Calculated properties

Q: What does r²SCAN give for Zn₃La₂Ge [Pmm2]?
A: The log-log slope of magnetic moment versus volume is 0.40 and the bulk modulus of elasticity is 64.6 GPa.